formula & case & method & mean length of the stretching bonds [Å] \\
\hline
OH-terminated α-cristobalite SiO2(101) with 4.9 single Si-OH groups per nm² & band of the symmetric C-H stretch of CH3 bonded to Si (3 modes per cell) at the reacting site before the step O-SiMe3* + MoO2Cl2 → O-MoO2Cl* + SiMe3Cl (earlier: SiMe3(NMe2) binds at O-H and loses NMe2 as HNMe2), slab model with a cell area of 1.6 nm² & PBEsol & 1.104 \\